With r2SCAN, we obtain for an O atom (bonded to 2 Ga and 1 Zn; 3.37 Å from the defect) at an O vacancy (charge +2; the missing O was bonded to 2 Ga and 1 Zn; nearest metals Zn at 1.9 Å, Ga at 2.2 Å, Zn at 2.5 Å, Zn at 2.6 Å and Ga at 2.9 Å) in a-In–Ga–Zn–O with cation ratio In:Ga:Zn = 1:1:2 (remark: such values missed their lab check; a learned potential made the glass; includes a lasting rearrangement of the glass) a ¹⁷O quadrupole coupling constant (C_Q) of 5.29 MHz and a quadrupolar asymmetry parameter η$_Q$ of 0.48. Calculations on an In atom (bonded to 6 O; to 5 O without the defect; 3.66 Å from the defect) at an O vacancy (charge +2; the missing O was bonded to 1 In, 2 Ga and 1 Zn; nearest metals In at 2.4 Å, Ga at 2.5 Å, Zn at 2.5 Å, Ga at 2.7 Å and Ga at 3.3 Å) in low-density amorphous structure of InGaZnO$_4$ at 5.53 grams per cubic centimetre with r2SCAN (remark: not checked against measurements; a learned potential made the glass; without the cell's charged background, about 0.2 eV higher per unit of positive charge; with the core hole its sign may differ) yield an initial-state In 1s core-level binding energy shift relative to the In average in the defect-free film of 0.01 eV and an initial-state contribution to the In 1s binding energy shift, referenced to the same atom with no defect present of 0.14 eV. Calculations on interstitial P in α-Al2O3 (R-3c) with HSE06 (remark: a lower state may be missing; not converged with the cell's size; an unsure finite-size correction; the host's gap may be too narrow; this method missed its lab check) yield a (4+/5+) thermodynamic transition level above the valence band edge of 1.61 eV and a (4+/5+) thermodynamic transition level below the conduction band edge of 6.50 eV. Calculations on the gas-phase reaction Mg(Me-amd)2 + H2O → Mg(OH)(Me-amd) + HMe-amd (Me-amd: N,N'-dimethylacetamidinato) with ωB97M(2)//PBE0-D3(BJ) (remark: not checked against measurements; the saddle lies below the separated products; the reactants first form a complex; the barrier from the reactants' complex may be much higher) yield a single-step enthalpy of the transition state relative to separated reactants at 298 K of -42.0 kJ/mol. With rev-vdW-DF2, we obtain for the reaction RhCl(PF3)2* → RhCl(PF3)* + PF3* on Rh(111) precovered with 5.7 NH per nm² (1.57 nm² cell) (remark: this method missed its lab check on clean surfaces' barriers; the barrier may be too high, as the path starts above the reactants' lowest state; an earlier saddle may be higher) an intrinsic activation energy of the surface step, from the adsorbed reactant of 0.66 eV, an apparent activation barrier, referenced to the gas-phase reactant of -2.45 eV and a transition-state energy relative to that on the clean surface, both referenced to the gas phase of 0.75 eV. With ωB97M(2)//PBE0-D3(BJ), we obtain for the gas-phase reaction V(NEt2)4 → VH(NEt2)3 + EtN=CHMe (remark: not checked against measurements) a ΔH(298 K) of reaction of 177.3 kJ/mol. With optB88-vdW//rev-vdW-DF2, we obtain for the Si-terminated TiSi(210) slab with SiBr$_3$ adsorbed (bulk axes b < c < a) (remark: the same calculation in rev-vdW-DF2 missed its lab check; some starts fell apart, so it may be short-lived) a formation energy relative to HBr(g), SiH$_4$(g) and H$_2$(g) of -4.33 eV. With ωB97X-D3(BJ), we obtain for the transition state of the gas-phase silylation AlH(CH3)2 + Si2Cl6 → AlH(SiCl3)(CH3) + SiCl3CH3 (singlet path) a breaking Al–C bond length of 2.09 angstrom, a MBO of the breaking Al–C bond of 0.61, a length of the Si-Si bond being cleaved of 2.36 angstrom, a breaking Si···Si Mayer bond order of 0.87, a length of the developing aluminum–silicon bond of 3.30 angstrom and a Mayer bond order (MBO) of the Al–Si bond being formed of 0.00. Calculations on the reaction Si-C + H2 → Si-H + H-C of one molecule with one Si-C bond in hydrogenated amorphous silicon carbide (SiC:H) with 42% H (modelled as Si40C44H60) (at one 1.88 Å bond picked as typical, with the attacked Si bonded to 1 H and 3 C, and the leaving C to 2 H and 2 Si at angles of 108°, 111° and 112° to the bond) with r²SCAN on r²SCAN+rVV10 geometries (remark: not checked against measurements; the glass is a bond-switching model) yield a relative energy ΔE of the reactant complex (free gas + empty glass = 0) of 0.30 eV. Calculations on the reaction [C2H5O]* + Hf(MeCp)2Me(OMe) → Me* + [C2H5O]Hf(MeCp)2(OMe) (Hf(MeCp)2Me(OMe) = methoxo(methyl)bis(methylcyclopentadienyl)hafnium) at a full inhibitor layer of ethanol (bound by EtOH → C2H5O* + ½ H2; 6.7 per nm²) on clean (110) facet of W (1.48 nm² cell, gas at 10 Pa) with transition-state theory on optB88-vdW//r²SCAN+rVV10 (remark: not checked against measurements; a higher saddle may lie on the way; an inhibitor lifts off the surface, over an unknown barrier; from a constrained structure, not a true saddle; includes a rearrangement of the surface; the separated products may be too high; the top may be a constrained point on the way into the layer; with estimated vibrations) yield a log10 of the site-normalized net reaction rate in s⁻¹ at 150 °C, with competing channels neglected of -28.1, a log10 of the site-normalized net reaction rate in s⁻¹ at 250 °C, with competing channels neglected of -23.7 and a log10 of the site-normalized net reaction rate in s⁻¹ at 350 °C, with competing channels neglected of -20.7. With LDA, we obtain for polar orthorhombic (Pca21) ZrO2 with Ca on 3.12% of the cation sites and Ta on 6.25% of the cation sites (stress-free, one quasi-random Zr29Ta2CaO64 cell) a one third of the trace of the static dielectric tensor at fixed strain of 24.7, an ε$_a$ at fixed strain (static, long axis) of 21.6, an ε$_{22}$^S (static) of 27.2 and a static k value along the polar c axis at fixed strain of 25.4. With r²SCAN+rVV10, we obtain for the reaction Sr-O + H2O → Sr-OH + H-O of one molecule with one Sr-O bond in amorphous SrTiO3 (at one 2.65 Å bond picked as typical, with the attacked Sr bonded to 7 O, and the leaving O to 1 Ti and 3 Sr at angles of 101°, 116° and 125° to the bond) (remark: a learned potential made the glass; other bonds change too) a ΔZPE of the pre-reaction complex (vs. free molecule + bare glass) of 0.08 eV and a zero-point energy correction to the reaction energy (relative to the free gas and the empty glass) of 0.10 eV. Calculations on the gas-phase reaction InCl2(NSi2H6) → InCl2 + NSi2H6 (NSi2H6: disilylamido) with a collision-limit estimate on PBE0-D3(BJ) (remark: not checked against measurements) yield a maximum possible log10 k∞ at 200 °C, k∞ in s⁻¹ of -13.3, a maximum possible log10 k∞ at 300 °C, k∞ in s⁻¹ of -7.6 and a maximum possible log10 k∞ at 400 °C, k∞ in s⁻¹ of -3.5. With r2SCAN, we obtain for niobium in place of an titanium atom in amorphous Ti$_{42}$C$_{17}$N$_{41}$ (mean over sites) (remark: not checked against measurements; a learned potential made the glass; sites were chosen for an easy hop of the host's atom) a binding energy with an adjacent titanium vacancy, positive when binding is favorable of 0.08 eV, a ΔE‡ for the hop into a neighboring Ti vacancy of 1.84 eV and a relative activation energy for vacancy hopping vs Ti (barrier difference less binding) of 0.35 eV. Calculations on star-C4 adsorbed on Ni/Si-terminated NiSi(111) (star-C4: three bare carbon atoms around a fourth) with rev-vdW-DF2 (remark: the surface itself rearranges) yield a net Bader charge of the adsorbate of -3.94 e, a work function change upon adsorption at one adsorbate per 1.16 nm² of -0.01 eV and a highest harmonic wavenumber of the adsorbate of 1173 cm^-1. With HSE06, we obtain for the H$_{i}$–Ag$_{Si}$ pair in diamond cubic elemental silicon (charge -1, spin 1/2, about Cs symmetry, nucleus: Si with 3 Si at 2.31 to 2.32 Å and 1 Ag at 2.36 Å, 4.08 Å from the atom with the most spin) (remark: not fully relaxed; rough, as it's sensitive to the k-mesh; the isotropic part lacks core polarization) an eigenvalue of A(²⁹Si) closest to zero of 12.4 MHz, a ²⁹Si A-tensor principal component of second-largest magnitude of 13.7 MHz and a largest-magnitude principal value of the ²⁹Si hyperfine tensor of 14.4 MHz.